DFT results

We ran r²SCAN+rVV10 on Ge<sub>2</sub>ZnO<sub>3</sub> (space group P2<sub>1</sub>/m) and found that its ΔH<sub>f</sub> is -1.2 eV atom⁻¹. We ran PET-OMAD-S (machine-learned potential) on SrN<sub>6</sub> (space group P2<sub>1</sub>/m) (+1% strain applied along the [100] axis) and found that its energy relative to the unstrained structure is 0.298 meV per atom and its longitudinal stress in uniaxial tension (+) or compression (−) is 0.665 GPa.